Calculations on BaSrTe₂ (R3m) with DFT (PBEsol) yield an average volume per atom of 39.0 Å³/atom.
With r²SCAN+rVV10, we obtain for Ca₂SnI₆ (C2/m) an average distance from the Ca site to its 6 nearest neighbors of 3.131 Å.
Calculations on Ce₂N₂Se (P3̄m1) (biaxially strained by -1% in the (0001) plane) with r2SCAN meta-GGA yield an average volume per atom of 18.4 Å³/atom.
Calculations on NaInSe₂ (I4̄2d) with DFT (PBEsol) yield a maximum zone-centre phonon frequency ω_max of the modelled cell of 216.3 cm^-1.
With r2SCAN meta-GGA, we obtain for PtAu₂Al (I4̄m2) an enthalpy of formation of -0.36 eV atom⁻¹.
Calculations on Mo₂SSe₂Te (P3m1) with LDA (VWN) yield a density of electronic states g(E) within roughly 0.2 eV on either side of the Fermi level of 0.431 states/eV per atom.
Calculations on Pd₂GeSb (Pmc2₁) with DFT (PBEsol) yield a Debye temperature derived from elastic moduli of 234.3 K.
Calculations on CdZn₇S₅Se₃ (P3m1) with PET-OMat-S+D3(BJ) (machine-learned potential) yield an elastic stiffness c44 of 23.92 GPa, a Poisson's ratio νH in the Hill approximation of 0.317, a polycrystalline longitudinal sound velocity of 4.731 km s⁻¹, a transverse sound velocity vt of the polycrystalline aggregate of 2.448 km s⁻¹ and a Debye temperature derived from elastic moduli of 294.4 K.
With DFT-LDA, we obtain for Ir₃Ga₂Al (P4/mmm) (biaxially strained by +0.75% in the (001) plane) a strain energy Es of 1.789 meV atom⁻¹ and a half-trace of the in-plane stress tensor (compression negative) of 2.654 GPa.
Calculations on BeCdHgS₃ (Cm) with HISS yield a calculated band gap of 2.52 eV.
Calculations on Al7As5Sb2 (R3m) with DFT-LDA yield a calculated smallest direct gap of 0.604 eV.
Calculations on germanium (Ge) with WC yield a density of electronic states g(E) within roughly 0.2 eV on either side of the Fermi level of 0.019 states/eV per atom.
Calculations on BeZn4S5 (I-4m2) with r2SCAN meta-GGA yield an electron effective mass of 0.23 m_e.
Calculations on Te₂Se (R3m) (biaxially strained by +2.4% in the (0001) plane) with r²SCAN+D3(BJ) yield a strain energy Es of 8.012 meV atom⁻¹ and a half-trace of the in-plane stress tensor (compression negative) of 1.688 GPa.
Calculations on LaScO₂Te (I4mm) with LDA (VWN) yield a calculated band gap of 0.89 eV.
Calculations on CsVBr₆ (C2/m) with rev-vdW-DF2 yield an enthalpy of formation of -1.23 eV atom⁻¹.
With HSE06 hybrid DFT, we obtain for Ba₂Sb (Fm3̄m) a bulk modulus B of 25 GPa.
With r2SCAN meta-GGA, we obtain for AgCuSi (F4̄3m) a resistivity ρ at 300 K of 7.0 μΩ-cm.
Calculations on distrontium cuprate (Sr₂CuO₃) (Immm) (biaxially strained by -2% in the (010) plane) with HSE06 hybrid DFT yield a density of electronic states g(E) within roughly 0.2 eV on either side of the Fermi level of 0.084 states/eV per atom, a strain energy Es of 7.397 meV atom⁻¹ and a half-trace of the in-plane stress tensor (compression negative) of -4.308 GPa.
Calculations on MgHg₂STe₂ (P3m1) with r²SCAN0 yield a calculated smallest direct gap of 1.444 eV.
Calculations on Rh₃Ir (Pm3̄m) with HISS yield a minimum optical phonon frequency ω_min at the Γ point (imaginary modes negative) of 169.9 cm^-1.
With r2SCAN meta-GGA, we obtain for HfIn₂Sn (I4̄m2) a density of electronic states g(E) within roughly 0.2 eV on either side of the Fermi level of 0.343 states/eV per atom and a mean magnitude of the group velocity on the Fermi surface of 6.024 10⁵ m/s.
With DFT (PBEsol), we obtain for η-AuSn₄ (Ccce) (biaxially strained by +1.6% in the (001) plane) a density of electronic states g(E) within roughly 0.2 eV on either side of the Fermi level of 0.463 states/eV per atom, a strain energy Es of 3.573 meV atom⁻¹ and a half-trace of the in-plane stress tensor (compression negative) of 1.316 GPa.
Calculations on ZrSi5C6 (R3) with DFT (PBEsol) yield an elastic stiffness c13 of 93.46 GPa, an elastic stiffness c33 of 360.5 GPa, an elastic stiffness c44 of 124.5 GPa, a Poisson's ratio νH in the Hill approximation of 0.241, a polycrystalline longitudinal sound velocity of 9.889 km s⁻¹ and a transverse sound velocity vt of the polycrystalline aggregate of 5.774 km s⁻¹.